Task: estimate the r2SCAN+SOC result for CaAu₂Sn₇ (No. 139).
Answer: electronic density of states near the Fermi level (within about 0.2 eV) 0.436 states/eV per atom

Task: estimate the MS-PBEl result for La₅P₄Sb (No. 71).
Answer: electronic density of states near the Fermi level (within about 0.2 eV) 0.088 states/eV per atom

Q: What does PBEsol give for Mn₂FeAs (No. 216) (ε_biax = +2% in the (110) plane) (remark: doubtful)?
A: The electronic density of states near the Fermi level (within about 0.2 eV) is 0.771 states/eV per atom, the avg. Fermi velocity vF is 1.646 10⁵ m/s, the spin polarization near EF is 96.67 %, the largest single-site spin moment (m_max) is 2.660 μ_B, the magnetocrystalline anisotropy K per atom (K > 0 for an easy axis) is 0.007 meV per atom and the magnetocrystalline anisotropy energy density (positive for an easy axis) is 0.092 MJ/m³.

Q: What does LDA give for Pt₂Ni₃Pb₄ (No. 156) (ε_biax = -2.25% in the (0001) plane)?
A: The electronic density of states near the Fermi level (within about 0.2 eV) is 0.542 states/eV per atom.

Q: What does TM give for CrTiBr₅ (No. 71)?
A: The electronic density of states near the Fermi level (within about 0.2 eV) is 0.574 states/eV per atom, the spin polarization near EF is 99.82 % and the largest single-site spin moment (m_max) is 3.903 μ_B.

Task: estimate the TPSS result for Co4CuAl5 (R-3m).
Answer: electronic density of states near the Fermi level (within about 0.2 eV) 0.558 states/eV per atom

Task: estimate the HSE06 result for Mn3Co3Ni2 (Immm).
Answer: electronic density of states near the Fermi level (within about 0.2 eV) 0.206 states/eV per atom, spin polarization near EF -0.48 % and largest single-site spin moment (m_max) 3.671 μ_B

Task: estimate the r2SCAN-L result for Hf₂NiRh (No. 123).
Answer: electronic density of states near the Fermi level (within about 0.2 eV) 0.950 states/eV per atom